TASK on r2SCAN geometries gives β-Ga2O3:V (C2/m) with [V] = 1.6×10²¹ cm⁻³ (4.17% of the Ga sites) (r2SCAN cell dimensions of the dopant-free crystal, periodic neutral dopants on 6-coordinate sites with O ligands, local point group m, spin-orbit effects excluded) (remark: not checked against measurements) a mean energy of the lowest V d resonance in the minority spin channel of the conduction band relative to the VBM of 5.54 eV, a bottom of the lowest minority-spin V d level in the conduction band, above the valence band edge of 5.46 eV, a top of the lowest minority-spin V d level in the conduction band above the valence band edge of 5.70 eV, a percent occupancy of the lowest minority-spin V d resonant level in the conduction band of 0.0 % and a localization on V of the lowest minority-spin V d level in the CB of 86 %.